crystal & symmetry & method & remark & HSE06 mean altermagnetic band splitting [eV] \\
\hline
orthorhombic RbMn$_2$ScTe$_4$ & Fmm2, no. 42 & a study of an altermagnet's splitting in HSE06 (with r2SCAN+rVV10's k-mesh correction) & - & 0.137 \\
monoclinic iron(II) titanate & Cc, no. 9 & a study of an altermagnet's splitting in HSE06 (with r2SCAN+U's k-mesh correction) & from a coarse k-mesh & 0.023 \\
CoNbO4 & P-421m & a test of r2SCAN+U's magnetic order (no splitting calculated) & - & 0.000 \\
orthorhombic cobalt hydroxyarsenate & Pnnm, no. 58 & a study of an altermagnet's splitting in HSE06 (with r2SCAN+U's k-mesh correction) & from a coarse k-mesh & 0.005 \\
orthorhombic LaCrN$_2$ & Fdd2, no. 43 & a test of r2SCAN's magnetic order (no splitting calculated) & - & 0.000 \\
monoclinic Dy$_2$CoCrO$_6$ & P2$_1$/c, no. 14 & a test of r2SCAN's magnetic order (no splitting calculated) & - & 0.000 \\
cubic potassium cobalt fluoride & Pm$\bar{3}$m, no. 221 & a study of an altermagnet's splitting in HSE06 (with r2SCAN+U's k-mesh correction) & - & 0.001 \\
LiFeF4 & P-421m & a test of r2SCAN+U's magnetic order (no splitting calculated) & - & 0.000 \\
monoclinic NiFeS$_4$ & P2$_1$/c, no. 14 & a study of an altermagnet's splitting in HSE06 (with r2SCAN's k-mesh correction) & from a coarse k-mesh & 0.047 \\
Na2MnH2O & #14 & a test of r2SCAN's magnetic order (no splitting calculated) & - & 0.000 \\
Li2Mn2OS2 & I4/mmm & a test of r2SCAN's magnetic order (no splitting calculated) & - & 0.000 \\
monoclinic CuNiTe$_2$O$_8$ & P2$_1$/c, no. 14 & a study of an altermagnet's splitting in HSE06 (with r2SCAN's k-mesh correction) & from a coarse k-mesh & 0.050 \\